Simulation summary

DD-r2SCAN run on α-GaN, Au interstitial defect (Au_i), minimum-energy configuration at every charge state (remark: not checked against measurements) finished: relaxation volume (charge 0) = 23.9 Å³, slope of the formation energy with tensile biaxial strain in the (001) plane (charge 0) = -512 meV/%, slope of the formation energy with tensile strain under uniaxial stress along [100] (charge 0, minimum over orientations) = -218 meV/%, slope of the formation energy with tensile strain under uniaxial stress along [100] (charge 0, maximum over orientations) = -131 meV/%
rev-vdW-DF2 run on cyclo[C(CHCH3)CHCHCHCHCH] adsorbed on Mo(111) (remark: this method missed its lab check) finished: formation energy (against CH4(g) and H2(g)) = 5.49 eV
HSE06 ΔSCF on r2SCAN+rVV10 geometries run on amorphous InGaZnO4 with 6.9 OH groups/nm², surface O atom (bonded to Ga and In, and to Al of the adsorbate; 1.2 Å below the adsorbate-free surface's top heavy atom) beside the adsorbed product of the step O-H* + AlMe3 → O-AlMe2* + CH4, adsorption density 0.86 nm⁻² (remark: its lab check passed, but had no case like this; one small patch, and a learned potential made the glass; the surface is metastable, as it has a lower form; the product may have lower forms) finished: core-level O 1s binding energy (from the vacuum level of the adsorbate-free surface, calibrated to one measured line) = 535.31 eV, core-level O 1s binding-energy shift (relative to the substrate's own line) = 0.77 eV
r2SCAN ΔSCF on HSE06 geometries run on Al2O3/In-terminated InP(001), O atom (bonded to 3 Al at 1.76 to 1.94 Å; 5.8 Å into the amorphous Al2O3 from the interface) in a stack (remark: atoms' shifts narrowly missed their lab check; one small model of the interface) finished: core-level O 1s binding-energy shift (relative to the mean line inside the amorphous Al2O3) = 0.09 eV
r2SCAN on rescaled PBEsol geometries run on CoAl in Pm-3m, freestanding 0.8-nm-thick (110)-oriented thin film, 4-atomic-layer slab, ordered Cl adsorption on the top side at a coverage of 8.9 × 10¹⁴ atoms/cm², conduction along [001] at 300 K (remark: not checked against measurements; the adsorbed atoms are so close that they probably repel and overlap) finished: ballistic conductance per width = 9.24 G₀/nm, ballistic conductance per cross-sectional area = 0.897 ×10¹⁵ S/m², ratio to the bulk's ballistic conductance per area = 2.16, ratio to the bulk's conductivity (at the same constant relaxation time) = 1.46, ratio to the clean film's ballistic conductance (along the same crystal direction) = 1.02
rev-vdW-DF2 run on RuCl2(CO)3 adsorbed on Ru(0001) with an H precoverage of 9.8 nm⁻², supercell area of 1.02 nm² finished: net Bader charge on the adsorbate = -0.81 e, work function change on adsorption = 0.20 eV, highest harmonic wavenumber of the adsorbate = 2026 cm-1
HSE06-D3(BJ)//r2SCAN+rVV10 with a CCSD(T) cluster correction run on Si(111):H (1 H per top Si), etch step (*Si)GeHCl2 + HF(g) → *SiH + GeHCl2F(g) (HF breaking the last Ge-Si back bond), cell area 1.15 nm² (remark: not checked against measurements) finished: adsorption energy before reaction (negative if bound) = -0.21 eV, reaction energy (from the separated reactants to the separated products) = 0.19 eV, reaction energy (from the separated reactants to the adsorbed products, before desorption) = -0.11 eV, desorption energy of the gaseous product = 0.29 eV
rev-vdW-DF2 run on atomic H adsorbed on Al-terminated θ-CuAl2(001) precovered with 4.1 C2H5 per nm², 1.46 nm² cell (remark: the surface itself rearranges) finished: net Bader charge on the adsorbate = -0.80 e, work function change on adsorption = -0.01 eV, highest harmonic wavenumber of the adsorbate = 1674 cm-1
LDA on r2SCAN geometries run on GaSb in F-43m, glide on (111) with slip vector 1/6[11-2], glide set, ε⊥ = +3% (tension positive), work against the corresponding fixed normal stress included (remark: not checked against measurements) finished: unstable stacking fault energy (relaxed only along the normal) = 985 mJ/m², fault energy after the whole slip (relaxed only along the normal) = 48.0 mJ/m²
B2GP-PLYP-D3(BJ)//ωB97X-D3(BJ) run on dissociative (e,2e) reaction of gas-phase SiCl3I leading to neutral SiCl2I and the Cl⁺ ion (remark: not checked against measurements) finished: thermochemical threshold energy at 0 K = 17.34 eV
PBEsol ΔSCF on r2SCAN+rVV10 geometries run on pristine W(110), surface W atom (bonded to H and 10 W, and to C of the adsorbate; level with the adsorbate-free surface's top heavy atom) beside the adsorbed product of the step AlMe3 → AlMe2* + Me*, adsorption density 0.88 nm⁻² (remark: its lab check passed, but had no case like this; the product may have lower forms) finished: core-level W 4f7/2 binding energy (from the Fermi level, calibrated to one measured line) = 31.23 eV, core-level W 4f7/2 binding-energy shift (relative to the substrate's own line) = -0.16 eV
HSE06 on r2SCAN geometries run on amorphous In-Ga-Zn oxide (In:Ga:Zn = 2:1:2), In atom (neighbours O at 2.13, 2.13, 2.16, 2.21, 2.21 and 2.42 Å; nearest metal In at 3.16 Å; 4.59 Å from the defect) at an O vacancy (charge +1; the missing O was bonded to 1 In, 1 Ga and 1 Zn; nearest metals Zn at 1.8 Å, In at 1.9 Å, Ga at 2.4 Å, Zn at 3.0 Å and In at 3.3 Å) (remark: a learned potential made the glass; this form is never the stable one in HSE06) finished: net s spin on the atom (in its PAW sphere) = 0.003 electrons, net p spin on the atom (in its PAW sphere) = 0.001 electrons, net d spin on the atom (in its PAW sphere) = 0.001 electrons